Task: estimate the PBEsol+DMFT result for V_Mg× (next to 12 Mg) in Mg14NbGa in P-6m2, No. 187 (cell size N_atoms = 32).
Answer: maximum long-time d-shell magnetic moment in the paramagnetic phase 0.488 Bohr magnetons and largest instantaneous d-shell magnetic moment 2.006 Bohr magnetons

Task: estimate the PBEsol+DMFT result for Bi_Mn (12-fold site) in Mn4N (tetramanganese nitride) in Pm-3m, No. 221 (x_Bi = 12.5%).
Answer: maximum long-time d-shell magnetic moment in the paramagnetic phase 3.496 Bohr magnetons and largest instantaneous d-shell magnetic moment 3.674 Bohr magnetons

Q: What does PBEsol+DMFT give for a neutral S-on-Ti antisite in TiSnS2Se2 in Cm (36-atom cell)?
A: The maximum long-time d-shell magnetic moment in the paramagnetic phase is 0.039 Bohr magnetons and the largest instantaneous d-shell magnetic moment is 1.452 Bohr magnetons.

Q: What does PBEsol+DMFT give for Mn2CoSn3 in Cmmm?
A: The maximum long-time d-shell magnetic moment in the paramagnetic phase is 2.420 Bohr magnetons and the largest instantaneous d-shell magnetic moment is 2.869 Bohr magnetons.

Q: What does PBEsol+DMFT give for NbW3 in Fm-3m, No. 225?
A: The maximum long-time d-shell magnetic moment in the paramagnetic phase is 0.016 Bohr magnetons, the largest instantaneous d-shell magnetic moment is 1.694 Bohr magnetons and the effective mass enhancement is 1.017.

Task: estimate the PBEsol+DMFT result for Hf2Fe3Sn in P6_3/mmc, No. 194.
Answer: maximum long-time d-shell magnetic moment in the paramagnetic phase 1.048 Bohr magnetons, largest instantaneous d-shell magnetic moment 2.010 Bohr magnetons and effective mass enhancement 2.686

Q: What does PBEsol+DMFT give for Zn substituting for Mn in La3MnAlS7 in P63 (1 in 4) (remark: not the ground state)?
A: The maximum long-time d-shell magnetic moment in the paramagnetic phase is 4.659 Bohr magnetons and the largest instantaneous d-shell magnetic moment is 4.695 Bohr magnetons.

Task: estimate the PBEsol+DMFT result for Sc substituting for Ni in LaNiO3 in R-3c (1 in 8).
Answer: maximum long-time d-shell magnetic moment in the paramagnetic phase 1.141 Bohr magnetons and largest instantaneous d-shell magnetic moment 1.550 Bohr magnetons